Calculated properties

4H-CSi, substitutional Sc impurity at the Si site neighboring an O interstitial, 4H polytype, charge +1, spin 1, on the quasi-cubic site of Si, about C1 symmetry, nucleus: Si with 4 C at 1.85 to 1.88 Å, 3.76 Å from the atom with the most spin
functional: PBEsol on HSE06 geometries
remark: the ground state is unsure
spin density integrated over the atom's Voronoi cell: 0.004 electrons

AlN, substitutional Hf impurity at the Al site neighboring a substitutional Li impurity at the Al site, charge +1, spin 1, about Cs symmetry, nucleus: N with 4 Al at 1.87 to 1.90 Å, 2.91 Å from the atom with the most spin, mean of 2 alike
functional: DD-PBE0 on HSE06 geometries
¹⁴N Fermi contact hyperfine constant: 1.60 MHz
axial part b of the ¹⁴N hyperfine interaction (A∥ = a_iso + 2b): 1.37 MHz
¹⁴N nuclear quadrupole coupling constant: 0.17 MHz
spin density integrated over the atom's Voronoi cell: 0.047 electrons

ferroelectric orthorhombic HfO2, substitutional Ta impurity at the Hf site neighboring a H interstitial, charge -3, spin 1/2, about C1 symmetry, nucleus: O with 3 Hf at 2.03 to 2.13 Å, 3.26 Å from the atom with the most spin
functional: HSE
remark: the electron may be partly the host's own
p-orbital spin population in the atom's PAW sphere: 0.008 electrons

wurtzite ZnO(10-10) bearing 11.9 F per nm² after fluorination, C atom (bonded to H, O and 2 C) of intact adsorbed iPrOH, areal coverage of 0.75 per square nanometer
functional: HSE06 ΔSCF on r2SCAN+rVV10 geometries
remark: not checked against measurements; the surface is metastable, as it has a lower form; a bond of the surface opens
carbon 1s core-level binding-energy shift relative to carbon bonded to H, O and 2 carbon in gaseous 2-propanol: 1.12 eV

non-crystalline In–Ga–Zn oxide with [In]:[Ga]:[Zn] = 2:1:2, O atom (bonded to 2 In and 2 Zn; 2.81 Å from the defect) at interstitial H (charge +1; as a hydroxyl; nearest metals Zn at 2.4 Å, Zn at 2.5 Å, Zn at 2.5 Å, In at 2.6 Å and In at 3.0 Å)
functional: HSE06 on r2SCAN geometries
remark: such values missed their lab check; a learned potential made the glass; includes a lasting rearrangement of the glass
¹⁷O quadrupolar coupling constant C_Q: 3.08 MHz

rutile TiO2 (P42/mnm), Tc on Ti's site, charge +2, spin 1/2, about C2 symmetry, nucleus: Ti with 6 O at 1.87 to 2.04 Å, 3.04 Å from the atom with the most spin, mean of 2 alike
functional: HSE
remark: hardly checked against measurements for such a metal
smallest-magnitude principal value of the ⁴⁷Ti hyperfine tensor: -9.34 MHz
intermediate-magnitude principal value of the ⁴⁷Ti hyperfine tensor: -10.4 MHz
principal titanium-47 hyperfine parameter of greatest magnitude: -13.2 MHz
a_iso^core(⁴⁷Ti): 0.24 MHz

monoclinic O2Zr, substitutional Au impurity at the Zr site, charge +1, atom: O with 3 Zr at 2.07 to 2.14 Å, 2.9 Å from the defect
functional: PBEsol ΔSCF on r2SCAN geometries
remark: such values missed their lab check
O 1s core-level shift relative to the same site in the perfect crystal: -0.46 eV
O 1s core-level binding energy shift relative to the average over O sites in the perfect crystal: -0.23 eV

NiCl2(10-14) slab with one more NiCl2 unit, reaction Ni* + 2 Cl* + HNMe2(g) → NiCl(NMe2)(g) + HCl(g) at the added Ni atom (originally bonded to 4 Cl), 1.44 nm² surface cell
functional: HSE06-D3(BJ)//r2SCAN+rVV10
remark: r2SCAN+rVV10 missed its lab check on which materials etch
energy of the overall reaction per atom removed: 2.25 eV

AlMo3 (Pm-3n), substitutional In impurity at the Mo site, Δμi ≤ 0 and vacancy E_f ≥ 0 as the only bounds on the rich limits, no limits from other compounds
functional: r²SCAN
remark: not checked against measurements
defect formation energy of dissolved In, Mo-rich chemical potentials, bulk In reference: 2.32 eV
defect formation energy of dissolved In, Al-rich chemical potentials, bulk In reference: 1.98 eV

the gas-phase dissociation MgCp(NCO) → MgCp + NCO
functional: CCSD(T)//ωB97X-D3(BJ)
remark: not checked against measurements
D_0: 4.93 eV

theta-Al2O3, substitutional Mg impurity at the Al site neighboring an O-site vacancy, charge 0, spin 1/2, on the O site with 3 Al at a mean 1.83 Å and the Al site with 6 O at a mean 1.93 Å, about C1 symmetry, nucleus: Al with 3 O at 1.74 to 1.78 Å, with the most spin
functional: DD-PBE0 on HSE06 geometries
remark: this charge is never the stable one; the isotropic part lacks core polarization
isotropic ²⁷Al HFCC: 530 MHz
²⁷Al anisotropic hyperfine constant b (A∥ = a + 2b): 31.3 MHz

ZrC (Fm-3m), Re migration by the vacancy mechanism, on Zr's site, paired with a vacancy of Zr
functional: r²SCAN
remark: not checked against measurements
solute–vacancy binding energy (positive = attractive): 1.30 eV